Computed values

[SOGGA] Sn3Si11 [I-4m2] (remark: doubtful: it includes the strain energy of another functional's geometry): formation energy from the elements = 0.10 eV atom⁻¹
[DFT-HSE06] Cu6InSn [P-6m2, hexagonal]: formation energy from the elements = -0.06 eV atom⁻¹
[DFT-r2SCAN] In2Ga3As3P2 [R3m, rhombohedral]: formation energy from the elements = -0.41 eV atom⁻¹
[DFT-PBEsol] ordered ZrSe0.25S0.75 [I4mm, tetragonal]: formation energy from the elements = -1.53 eV atom⁻¹
[vdW-DF3-opt1] ReAlGe [P4/nmm, tetragonal] (remark: doubtful: it includes the strain energy of another functional's geometry): formation energy from the elements = -0.21 eV atom⁻¹
[SevenNet-0 (machine-learned potential)] Zr4C2SbS [P-6m2, hexagonal]: formation energy from the elements = -1.09 eV atom⁻¹
[DFT-PBEsol] In3GaNP2As [Pm, monoclinic]: formation energy from the elements = -0.13 eV atom⁻¹
[DFT-HSE06] c-trizirconium tetranitride: formation energy from the elements = -1.63 eV atom⁻¹